Calculated properties

When the fcc Cu(111) / Zr-terminated P6/mmm Zr4Al3(10-10) junction (listed from the bottom up, matched at 15:3 surface cells, strained by up to 2.5%, each crystal's close-packed rows turned from the last one's by 16°) is calculated with DFT-r2SCAN (remark: this method missed its lab check; an idealized interface), the Cu/Zr4Al3 work of adhesion, Cu lower and Zr4Al3 upper is 2.89 J/m^2.